{"formula": "ordered Ta₀.₆Nb₀.₄C", "sg": "C2/m", "case": "+2% uniaxial deformation along [010], cell otherwise fixed", "xc": "PET-OMAD-S (machine-learned potential)", "strain energy per atom [meV per atom]": 6.163, "axial stress under uniaxial loading (tensile positive) [GPa]": 8.968}
{"formula": "TiTaMo4", "sg": "P2/m", "case": "-0.75% biaxial strain in the (001) plane", "xc": "PET-OMAD-S (machine-learned potential)", "strain energy per atom [meV per atom]": 1.671, "half-trace of the in-plane stress tensor (compression negative) [GPa]": -2.229}
{"formula": "Au3Cu3Sn2", "sg": "Amm2", "case": "+2.25% shear strain between [001] and [100]", "xc": "PET-OMat-S (machine-learned potential)", "remark": "doubtful: it relaxed to a cell whose proportions differ from the given one's by over 8%", "strain energy per atom [meV per atom]": 0.960, "shear stress τ [GPa]": 0.781}
{"formula": "Y2GaSn2As", "sg": "Amm2", "case": "-2.4% uniaxial strain along [100]", "xc": "MACE-MPA-0 (machine-learned potential)", "strain energy per atom [meV per atom]": 3.737, "axial stress under uniaxial loading (tensile positive) [GPa]": -2.134}
{"formula": "Al₃PAsSb", "sg": "Cm", "case": "(001)-plane biaxial strain: +1.5%", "xc": "GGA-PBEsol", "strain energy per atom [meV per atom]": 3.883, "half-trace of the in-plane stress tensor (compression negative) [GPa]": 1.739}
{"formula": "ordered PdTe₀.₅Se₁.₅", "sg": "P2₁", "case": "(010)-plane biaxial strain: +1.6%", "xc": "MACE-MPA-0 (machine-learned potential)", "strain energy per atom [meV per atom]": 2.593, "half-trace of the in-plane stress tensor (compression negative) [GPa]": 1.182}
{"formula": "CoCu", "sg": "P-6m2", "case": "+1.5% biaxial strain in the (10-10) plane", "xc": "MEAM (force field)", "strain energy per atom [meV per atom]": 4.473, "half-trace of the in-plane stress tensor (compression negative) [GPa]": 4.014}
{"formula": "NiAs-type MoN", "sg": "P63/mmc", "case": "-2% biaxial strain in the (0001) plane", "xc": "PET-OMAD-S (machine-learned potential)", "strain energy per atom [meV per atom]": 15.12, "half-trace of the in-plane stress tensor (compression negative) [GPa]": -13.02}
{"formula": "ordered Ge₀.₇₅Si₀.₂₅", "sg": "P3m1", "case": "(0001)-plane biaxial strain: +2.4%", "xc": "Tersoff (force field)", "strain energy per atom [meV per atom]": 14.60, "half-trace of the in-plane stress tensor (compression negative) [GPa]": 4.254}
{"formula": "CsBrF₆", "sg": "R3̄", "case": "ε_[0001] = -1.5%, uniaxial", "xc": "GGA-PBEsol", "strain energy per atom [meV per atom]": 0.407, "axial stress under uniaxial loading (tensile positive) [GPa]": -0.438}
{"formula": "Ge₂N₂O", "sg": "Cmc2₁", "case": "(010)-plane biaxial strain: -3%", "xc": "PET-OMat-S (machine-learned potential)", "strain energy per atom [meV per atom]": 17.06, "half-trace of the in-plane stress tensor (compression negative) [GPa]": -6.675}
{"formula": "PtHfSe₄", "sg": "C2/m", "case": "(100)-plane biaxial strain: -1%", "xc": "r2SCAN+rVV10", "strain energy per atom [meV per atom]": 2.005, "half-trace of the in-plane stress tensor (compression negative) [GPa]": -1.315}